amorphous InGaZnO4 of low density (5.24 g/cm³), O atom (neighbours Zn at 1.91 Å (which has 4 O), Zn at 1.97 Å (4 O), In at 2.11 Å (6 O)), defect-free, quenched sample 3 by r2SCAN meta-GGA (remark: not checked against measurements; a learned potential made the glass) → initial-state O 1s binding energy relative to the average for oxygen in the defect-free film -0.50 eV
amorphous In-Ga-Zn oxide (In:Ga:Zn = 2:1:2), O atom (neighbours Ga at 1.81 Å (which has 4 O), In at 2.01 Å (4 O), Zn at 2.02 Å (4 O); 1.88 Å from the defect) at an O vacancy (charge +2; the missing O was bonded to 2 In, 1 Ga and 1 Zn; nearest metals Ga at 2.1 Å, Zn at 2.4 Å, In at 2.4 Å, In at 2.6 Å and Ga at 3.2 Å) by r2SCAN meta-GGA (remark: not checked against measurements; a learned potential made the glass; without the cell's charged background, about 0.2 eV higher per unit of positive charge; with the core hole its sign may differ) → initial-state O 1s binding energy relative to the average for oxygen in the defect-free film 0.71 eV, defect-induced initial-state shift in the O 1s binding energy of the same atom 0.68 eV
amorphous In-Ga-Zn oxide (In:Ga:Zn = 5:1:3), O atom (bonded to 1 In and 3 Zn; to 1 In and 2 Zn without the defect; 3.98 Å from the defect) at interstitial H (charge +1; as a hydroxyl; nearest metals Zn at 2.3 Å, In at 2.6 Å, In at 2.7 Å, In at 2.8 Å and In at 2.9 Å) by r2SCAN meta-GGA (remark: not checked against measurements; a learned potential made the glass; without the cell's charged background, about 0.2 eV higher per unit of positive charge; with the core hole its sign may differ) → initial-state O 1s binding energy relative to the average for oxygen in the defect-free film -0.40 eV, defect-induced initial-state shift in the O 1s binding energy of the same atom 0.18 eV
amorphous In-Ga-Zn oxide (In:Ga:Zn = 1:1:2), O atom (bonded to 2 Ga and 1 Zn; 2.03 Å from the defect) at an O vacancy holding one H (charge -1; as H on metal; the missing O was bonded to 2 Ga and 1 Zn; nearest metals In at 1.8 Å, Zn at 2.1 Å, Ga at 2.7 Å, In at 3.0 Å and Ga at 3.1 Å) by r2SCAN meta-GGA (remark: not checked against measurements; a learned potential made the glass; it may ionize in a larger cell; metals trap two of the electrons, and in HSE06 such forms are almost never as stable as charge +1; without the cell's charged background, about 0.2 eV higher per unit of positive charge; with the core hole its sign may differ) → initial-state O 1s binding energy relative to the average for oxygen in the defect-free film -0.43 eV, defect-induced initial-state shift in the O 1s binding energy of the same atom -0.36 eV
amorphous In-Ga-O with In:Ga = 1:5, O atom (neighbours Ga at 1.80 Å (which has 4 O), Ga at 1.80 Å (4 O); 2.68 Å from the defect) at an O vacancy holding one H (charge -1; as H on metal; the missing O was bonded to 3 Ga; nearest metals Ga at 1.6 Å, In at 1.8 Å, Ga at 2.1 Å, Ga at 3.1 Å and Ga at 3.4 Å) by r2SCAN meta-GGA (remark: not checked against measurements; a learned potential made the glass; metals trap two of the electrons, and in HSE06 such forms are almost never as stable as charge +1; without the cell's charged background, about 0.2 eV higher per unit of positive charge; with the core hole its sign may differ) → initial-state O 1s binding energy relative to the average for oxygen in the defect-free film -0.86 eV, defect-induced initial-state shift in the O 1s binding energy of the same atom -1.37 eV
amorphous Ga2O3, O atom (bonded to 3 Ga; 3.12 Å from the defect) at an O vacancy holding one H (charge -1; as H on metal; the missing O was bonded to 4 Ga; nearest metals Ga at 1.9 Å, Ga at 2.1 Å, Ga at 2.2 Å, Ga at 2.3 Å and Ga at 3.2 Å) by r2SCAN meta-GGA (remark: not checked against measurements; a learned potential made the glass; metals trap two of the electrons, and in HSE06 such forms are almost never as stable as charge +1; without the cell's charged background, about 0.2 eV higher per unit of positive charge; with the core hole its sign may differ) → initial-state O 1s binding energy relative to the average for oxygen in the defect-free film 0.20 eV, defect-induced initial-state shift in the O 1s binding energy of the same atom -0.05 eV
amorphous In-Ga-Zn oxide (In:Ga:Zn = 1:1:4), O atom (bonded to 3 In and 1 Ga; 2.67 Å from the defect) at an O vacancy (charge 0; the missing O was bonded to 1 In, 1 Ga and 1 Zn; nearest metals In at 1.9 Å, Zn at 2.0 Å, Ga at 2.0 Å, Zn at 3.2 Å and Zn at 3.3 Å) by r2SCAN meta-GGA (remark: not checked against measurements; a learned potential made the glass; it may ionize in a larger cell; with the core hole its sign may differ) → initial-state O 1s binding energy relative to the average for oxygen in the defect-free film 0.39 eV, defect-induced initial-state shift in the O 1s binding energy of the same atom 0.27 eV
In-Ga-Zn oxide (amorphous, 3:1:2 metal atomic ratio), O atom (neighbours Ga at 1.87 Å (which has 4 O), In at 2.17 Å (5 O), In at 2.21 Å (6 O); 2.96 Å from the defect) at an O vacancy (charge 0; the missing O was bonded to 1 In, 1 Ga and 2 Zn; nearest metals Ga at 1.7 Å, Zn at 1.8 Å, Zn at 1.9 Å, In at 2.6 Å and Ga at 3.3 Å) by r2SCAN meta-GGA (remark: not checked against measurements; a learned potential made the glass; with the core hole its sign may differ) → initial-state O 1s binding energy relative to the average for oxygen in the defect-free film 0.25 eV, defect-induced initial-state shift in the O 1s binding energy of the same atom 0.40 eV
In-Ga-Zn oxide (amorphous, 1:3:6 metal atomic ratio), O atom (bonded to 1 In, 1 Ga and 1 Zn; 3.25 Å from the defect) at interstitial H (charge -1; as H on metal; nearest metals Zn at 1.7 Å, Zn at 1.7 Å, Ga at 2.6 Å, Zn at 2.7 Å and Ga at 3.0 Å) by r2SCAN meta-GGA (remark: not checked against measurements; a learned potential made the glass; usually not the lowest form at this charge; without the cell's charged background, about 0.2 eV higher per unit of positive charge; with the core hole its sign may differ) → initial-state O 1s binding energy relative to the average for oxygen in the defect-free film -0.25 eV, defect-induced initial-state shift in the O 1s binding energy of the same atom -0.04 eV
amorphous In-Zn-O with In:Zn = 1:2, O atom (bonded to 1 In and 3 Zn; 2.74 Å from the defect) at an O vacancy holding two H (charge +2; as one H on metal and a hydroxyl; the missing O was bonded to 2 In and 2 Zn; nearest metals Zn at 1.9 Å, In at 2.0 Å, In at 2.3 Å, Zn at 3.0 Å and Zn at 3.5 Å) by r2SCAN meta-GGA (remark: not checked against measurements; a learned potential made the glass; without the cell's charged background, about 0.2 eV higher per unit of positive charge; with the core hole its sign may differ) → initial-state O 1s binding energy relative to the average for oxygen in the defect-free film 0.31 eV, defect-induced initial-state shift in the O 1s binding energy of the same atom 0.24 eV
amorphous In-Ga-O with In:Ga = 3:1, O atom (bonded to 4 In; 3.85 Å from the defect) at interstitial H (charge -1; as H on metal; nearest metals In at 1.8 Å, In at 2.0 Å, Ga at 2.8 Å, In at 3.0 Å and Ga at 3.7 Å) by r2SCAN meta-GGA (remark: not checked against measurements; a learned potential made the glass; usually not the lowest form at this charge; without the cell's charged background, about 0.2 eV higher per unit of positive charge; with the core hole its sign may differ) → initial-state O 1s binding energy relative to the average for oxygen in the defect-free film 0.00 eV, defect-induced initial-state shift in the O 1s binding energy of the same atom -0.09 eV
amorphous In-Ga-Zn oxide (In:Ga:Zn = 5:1:6), O atom (bonded to 1 In, 1 Ga and 1 Zn; 2.95 Å from the defect) at an O vacancy (charge 0; the missing O was bonded to 2 In and 2 Zn; nearest metals In at 1.4 Å, Zn at 2.2 Å, Zn at 2.6 Å, Zn at 2.6 Å and In at 2.7 Å) by r2SCAN meta-GGA (remark: not checked against measurements; a learned potential made the glass; with the core hole its sign may differ) → initial-state O 1s binding energy relative to the average for oxygen in the defect-free film 0.17 eV, defect-induced initial-state shift in the O 1s binding energy of the same atom 0.26 eV
In-Ga-Zn oxide (amorphous, 1:3:2 metal atomic ratio), O atom (bonded to 3 Ga; 2.79 Å from the defect) at an O vacancy holding one H (charge +1; as H on metal; the missing O was bonded to 1 In and 2 Ga; nearest metals Ga at 1.8 Å, In at 2.1 Å, Ga at 2.8 Å, Ga at 3.2 Å and Ga at 3.2 Å) by r2SCAN meta-GGA (remark: not checked against measurements; a learned potential made the glass; without the cell's charged background, about 0.2 eV higher per unit of positive charge; with the core hole its sign may differ) → initial-state O 1s binding energy relative to the average for oxygen in the defect-free film -0.15 eV, defect-induced initial-state shift in the O 1s binding energy of the same atom -0.10 eV
amorphous In-Zn oxide (In:Zn = 1:1), O atom (bonded to 4 In; 2.72 Å from the defect) at an O vacancy (charge +2; the missing O was bonded to 4 In; nearest metals In at 2.1 Å, In at 2.3 Å, In at 2.3 Å, In at 2.6 Å and Zn at 3.0 Å) by r2SCAN meta-GGA (remark: not checked against measurements; a learned potential made the glass; without the cell's charged background, about 0.2 eV higher per unit of positive charge; with the core hole its sign may differ) → initial-state O 1s binding energy relative to the average for oxygen in the defect-free film 0.13 eV, defect-induced initial-state shift in the O 1s binding energy of the same atom -0.21 eV
In-Ga-Zn oxide (amorphous, 4:2:3 metal atomic ratio), O atom (bonded to 3 In and 1 Zn; 3.27 Å from the defect) at an O vacancy (charge +2; the missing O was bonded to 4 In; nearest metals In at 2.3 Å, In at 2.3 Å, In at 2.6 Å, In at 2.6 Å and In at 3.3 Å) by r2SCAN meta-GGA (remark: not checked against measurements; a learned potential made the glass; without the cell's charged background, about 0.2 eV higher per unit of positive charge; with the core hole its sign may differ) → initial-state O 1s binding energy relative to the average for oxygen in the defect-free film -0.14 eV, defect-induced initial-state shift in the O 1s binding energy of the same atom 0.13 eV